* amorphous InGaZnO₄, Ga atom (bonded to 5 O; 3.77 Å from the defect) at an O vacancy holding one H (charge +1; as H on metal; the missing O was bonded to 1 In and 3 Zn; nearest metals Zn at 1.9 Å, Zn at 2.0 Å, In at 2.0 Å, Zn at 2.8 Å and Zn at 3.3 Å): DFT (r2SCAN) (remark: such values missed their lab check; a learned potential made the glass; includes a lasting rearrangement of the glass) ⁷¹Ga quadrupole coupling constant (C_Q) -3.3 MHz, asymmetry parameter η of the electric field gradient tensor 0.46